Simulation summary

Ba2ZnBi2 [Ibam]
functional: HSE
maximum first-shell bond length around barium: 3.706 angstrom